Crystal	Symmetry	Case	Theory	Remark	Specific surface energy [J/m2]
(001)-oriented Nb₂O₂F₃ surface	C2/c	13.4 Å film	SOGGA	doubtful: it includes the strain energy of another functional's geometry	0.97